[PBEsol] AlCrB3(010) surface in Cm, #8, 7.3 Å thin film (remark: doubtful): mean nearest-neighbor separation = 1.896 angstrom, distance between the top and bottom atomic planes of the slab = 6.302 angstrom, separation of the closest pair of atoms = 1.652 angstrom
[PBEsol] Sc2AlN3 in I4/mmm, (001) surface, 19.5 Å film: mean nearest-neighbor separation = 2.073 angstrom, distance between the top and bottom atomic planes of the slab = 17.11 angstrom, separation of the closest pair of atoms = 2.028 angstrom